Simulation summary

| Crystal | Case | Functional | Remark | Mixing enthalpy ΔH_mix with respect to In₃Se₂S and In₃Te₂S in the same 2D structure [meV/atom] |
|---|---|---|---|---|
| In₆TeSe₃S₂ | two-dimensional crystal | r2SCAN+D4 | doubtful: it includes the strain energy of another functional's geometry | -1.985 |
| In₃TeSeS | two-dimensional crystal | GGA-PBEsol | doubtful: it includes the strain energy of another functional's geometry | -1.771 |